r2SCAN with independent particles and HSE06's gap, at 589 nm gives RbBr3 (R-3m) a birefringence at 589 nm, if that lies below the direct gap of 1.261 and a refractive index at 589 nm, if that lies below the direct gap of 2.16.